Calculated properties

Cs₂ScGaTe₄ (Fddd) by r2SCAN+rVV10 => main component V_zz of the EFG tensor at Cs 5.19 ×10²¹ V/m², Cs quadrupolar asymmetry parameter η_Q 0.39, size of the Cs NMR quadrupolar coupling C_Q 0.431 MHz, highest-frequency Cs NQR line 0.091 MHz, main component V_zz of the EFG tensor at Sc 0.46 ×10²¹ V/m², Sc quadrupolar asymmetry parameter η_Q 0.74
MnPaSeS₂ (P2₁/m) by DFT-r2SCAN => main component V_zz of the EFG tensor at Mn -2.36 ×10²¹ V/m², Mn quadrupolar asymmetry parameter η_Q 0.09, size of the Mn NMR quadrupolar coupling C_Q 18.8 MHz, highest-frequency Mn NQR line 5.65 MHz, main component V_zz of the EFG tensor at Se -4.04 ×10²¹ V/m², Se quadrupolar asymmetry parameter η_Q 0.28
RbZnBP₂O₈ (P1̄) by DFT-r2SCAN => main component V_zz of the EFG tensor at Rb 3.07 ×10²¹ V/m², Rb quadrupolar asymmetry parameter η_Q 0.49, size of the Rb NMR quadrupolar coupling C_Q 9.92 MHz, highest-frequency Rb NQR line 5.16 MHz, main component V_zz of the EFG tensor at Zn -1.29 ×10²¹ V/m², Zn quadrupolar asymmetry parameter η_Q 0.68
Sc2Ni2Si (C2/c) by DFT-r2SCAN => main component V_zz of the EFG tensor at Sc 2.66 ×10²¹ V/m², Sc quadrupolar asymmetry parameter η_Q 0.64, size of the Sc NMR quadrupolar coupling C_Q 14.1 MHz, highest-frequency Sc NQR line 2.90 MHz, main component V_zz of the EFG tensor at Ni 4.28 ×10²¹ V/m², Ni quadrupolar asymmetry parameter η_Q 0.13
La3SiN (P4/mbm) by r2SCAN+rVV10 => main component V_zz of the EFG tensor at Si 2.67 ×10²¹ V/m², Si quadrupolar asymmetry parameter η_Q 0.12, main component V_zz of the EFG tensor at N 0.69 ×10²¹ V/m², N quadrupolar asymmetry parameter η_Q 0.00, size of the N NMR quadrupolar coupling C_Q 0.342 MHz, highest-frequency N NQR line 0.256 MHz
LaPtZn₂Ga (Imm2) by DFT-r2SCAN => main component V_zz of the EFG tensor at La 10.8 ×10²¹ V/m², La quadrupolar asymmetry parameter η_Q 0.22, size of the La NMR quadrupolar coupling C_Q 54.0 MHz, highest-frequency La NQR line 11.5 MHz, main component V_zz of the EFG tensor at Ga 4.10 ×10²¹ V/m², Ga quadrupolar asymmetry parameter η_Q 0.73
RbTlMgCl₆ (P312) by r2SCAN+rVV10 => main component V_zz of the EFG tensor at Mg -0.062 ×10²¹ V/m², Mg quadrupolar asymmetry parameter η_Q 0.00, size of the Mg NMR quadrupolar coupling C_Q 0.298 MHz, highest-frequency Mg NQR line 0.089 MHz, main component V_zz of the EFG tensor at Cl 11.3 ×10²¹ V/m², Cl quadrupolar asymmetry parameter η_Q 0.68
Ag₄Zn₈Al (Pmm2) by DFT-r2SCAN => main component V_zz of the EFG tensor at Al 1.64 ×10²¹ V/m², Al quadrupolar asymmetry parameter η_Q 0.09, size of the Al NMR quadrupolar coupling C_Q 5.80 MHz, highest-frequency Al NQR line 1.74 MHz
SrCaRu₂Si₂ (P4mm) by DFT-r2SCAN => main component V_zz of the EFG tensor at Sr -3.78 ×10²¹ V/m², Sr quadrupolar asymmetry parameter η_Q 0.00, size of the Sr NMR quadrupolar coupling C_Q 27.9 MHz, highest-frequency Sr NQR line 4.64 MHz, main component V_zz of the EFG tensor at Ca -0.56 ×10²¹ V/m², Ca quadrupolar asymmetry parameter η_Q 0.00
C₉H₇N₃OS (P1̄) by r2SCAN+rVV10 => main component V_zz of the EFG tensor at O -14.2 ×10²¹ V/m², O quadrupolar asymmetry parameter η_Q 0.29, size of the O NMR quadrupolar coupling C_Q 8.78 MHz, highest-frequency O NQR line 2.59 MHz, main component V_zz of the EFG tensor at S -18.8 ×10²¹ V/m², S quadrupolar asymmetry parameter η_Q 0.96
K₂MnU₂Se₆ (C2/m) by r2SCAN+rVV10 => main component V_zz of the EFG tensor at K -1.58 ×10²¹ V/m², K quadrupolar asymmetry parameter η_Q 0.04, size of the K NMR quadrupolar coupling C_Q 2.31 MHz, highest-frequency K NQR line 1.15 MHz, main component V_zz of the EFG tensor at Mn -1.08 ×10²¹ V/m², Mn quadrupolar asymmetry parameter η_Q 0.91
TbAlTeO6 (P312) by DFT-r2SCAN => main component V_zz of the EFG tensor at O 10.0 ×10²¹ V/m², O quadrupolar asymmetry parameter η_Q 0.48, size of the O NMR quadrupolar coupling C_Q 6.20 MHz, highest-frequency O NQR line 1.78 MHz
SrSnSiS₄ (P2₁/m) by DFT-r2SCAN => main component V_zz of the EFG tensor at Sr -3.92 ×10²¹ V/m², Sr quadrupolar asymmetry parameter η_Q 0.40, size of the Sr NMR quadrupolar coupling C_Q 28.9 MHz, highest-frequency Sr NQR line 4.75 MHz, main component V_zz of the EFG tensor at Sn -2.61 ×10²¹ V/m², Sn quadrupolar asymmetry parameter η_Q 0.66
Y₂MgIr₃Si₄ (P4̄m2) by DFT-r2SCAN => main component V_zz of the EFG tensor at Y 3.92 ×10²¹ V/m², Y quadrupolar asymmetry parameter η_Q 0.31, main component V_zz of the EFG tensor at Mg 0.79 ×10²¹ V/m², Mg quadrupolar asymmetry parameter η_Q 0.00, size of the Mg NMR quadrupolar coupling C_Q 3.79 MHz, highest-frequency Mg NQR line 1.14 MHz
MoNi₁₂Al₃ (P4/mmm) by DFT-r2SCAN => main component V_zz of the EFG tensor at Mo 3.61 ×10²¹ V/m², Mo quadrupolar asymmetry parameter η_Q 0.00, size of the Mo NMR quadrupolar coupling C_Q 1.92 MHz, highest-frequency Mo NQR line 0.576 MHz
NaBr·H₂O (Pmma) by r2SCAN+rVV10 => main component V_zz of the EFG tensor at Na -1.39 ×10²¹ V/m², Na quadrupolar asymmetry parameter η_Q 0.08, size of the Na NMR quadrupolar coupling C_Q 3.49 MHz, highest-frequency Na NQR line 1.74 MHz, main component V_zz of the EFG tensor at O -14.3 ×10²¹ V/m², O quadrupolar asymmetry parameter η_Q 0.78